When Li<sub>2</sub>ZnSiSe<sub>4</sub> [#121] is calculated with HSE06 hybrid DFT, the calculated band-gap energy is 2.9 eV.

We ran r2SCAN+rVV10 on InTaF<sub>8</sub> [#83] and found that its cell volume per atom is 23 Å^3/atom.

When interstitial H in BaSiO3 [P212121] is calculated with the study of a defect in DD-RSH-CAM (with r2SCAN's lattice and size correction), the donor level below the CBM (DD-RSH-CAM) is 2.56 eV, the defect acceptor level above the VBM (DD-RSH-CAM) is 6.06 eV, the deepest defect level from the nearest band edge (DD-RSH-CAM) is 2.56 eV and the formation energy of interstitial H⁺ with the Fermi level at the valence band maximum (DD-RSH-CAM, H<sub>2</sub> gas reference) is -4.08 eV.

When CuGePS [Pca21] is calculated with r2SCAN meta-GGA, the K<sub>0</sub> is 85 GPa.

When a neutral La vacancy in La2AuSb4 [P-4m2] is calculated with DFT (PBEsol), the vacancy-induced change in total magnetic moment is 0.00 Bohr magnetons.

We ran r2SCAN meta-GGA on ZrCoGa<sub>2</sub> [#107] and found that its density is 7.94 g/cc, its decomposition energy (negative if stable) is -11 meV atom⁻¹, its cohesive energy E<sub>c</sub> is 4.54 eV atom⁻¹ and its electronic DOS g(E<sub>F</sub>) is 0.47 per eV per atom.

When Ba<sub>4</sub>Sn<sub>3</sub>O<sub>10</sub> [#15] is calculated with r2SCAN meta-GGA, the cell volume per atom is 19 Å^3/atom.

When Cu<sub>19</sub>Sn<sub>20</sub>I [#166] is calculated with r2SCAN+rVV10, the net magnetic moment μ is 0.0 Bohr magnetons per atom.

We ran r2SCAN+U on a (001)-oriented surface of NiPtO<sub>3</sub> [#14] (on: cation) and found that its ΔE<sub>ads</sub>(NH<sub>3</sub>) at a metal/metalloid cation site is -2.29 eV.

When BaLaPd<sub>2</sub> [#11] is calculated with r2SCAN meta-GGA, the K<sub>0</sub> is 50 GPa.

When CaMgTeSe [#11] is calculated with r2SCAN+rVV10, the effective static dielectric constant seen by a point charge is 14.4.

When BaSrCdMoO<sub>6</sub> [#148] is calculated with r2SCAN+rVV10, the electron effective mass m* is 3.82 mₑ.